First-principles data

When P_C in Nb2TiC2 (space group C2/c) (1/12 substitution) is calculated with DFT-PBEsol, the substitution energy is 1.10 eV.

We ran HISS on a (100)-oriented Zn3Sr surface (space group Pmmn) (d_slab = 4.3 Å) and found that its calculated band gap is 0.00 eV.

When a (010)-oriented Ni6CoFe3 surface (space group P2_1/m) (d_slab = 6.0 Å) is calculated with DFT-PBEsol, the work function is 5.11 eV.

When a (001)-oriented AuPtCa4 surface (space group C2/c) (d_slab = 10.9 Å) is calculated with vdW-DF3-opt2, the calculated band gap is 0.00 eV.

When LaBrI2 (space group Cmcm) is calculated with rMS-RPBEl, the mean electron mass is 2.49 electron masses.

We ran DFT-r2SCAN on the (100) surface of Ta6WMo (space group I4/mmm) (9.1 Å film) and found that its mean distance to the nearest neighbour is 2.719 Å, its distance between the film's outermost nuclei is 6.709 Å and its shortest distance between two atoms is 2.685 Å.

We ran DFT-PBEsol on B_C (site 4 of 5) in CrMo2W2C5 (space group Amm2) (1/25 substitution) and found that its substitution energy is 0.79 eV.

When InY2La (space group I-4m2) is calculated with r2SCAN+SOC, the density of states within about 0.2 eV of the Fermi level is 1.214 states/eV per atom and the mean Fermi velocity is 2.542 10⁵ m/s.

We ran DFT-HSE06 on Ti2Ni3 (space group Cmcm) and found that its energy of formation is -0.40 eV per atom.

We ran r2SCAN+rVV10 on LaYTe2O2 (space group Aea2) (remark: doubtful: it includes the strain energy of another functional's geometry) and found that its energy of mixing from LaTeO and YTeO in the Cmce structure is 12.13 meV/atom.

We ran PET-MAD-S 1.6 (machine-learned potential) on Ga2ZnAu2La (space group P-3m1) (remark: without LO-TO splitting) and found that its top optical phonon is 180 cm⁻¹.

When the (100) surface of YbAg2Si2 (space group I4/mmm) (4.1 Å film) is calculated with DFT-r2SCAN (remark: doubtful), the density of states within about 0.2 eV of the Fermi level is 1.186 states/eV per atom.